Crystal & Space group & Theory & Calculated band gap [eV] \\
\hline
monoclinic Ca9Te2Se & C2/m & r2SCAN+SOC & 0.00 \\